Compound & Space group & Theory & Remark & Compression modulus [GPa] \\
\hline
TaCo$_{2}$Cu & P4/mmm, No. 123 & EAM (force field) & doubtful: it relaxed to a cell whose proportions differ from the given one's by over 8% & 211 \\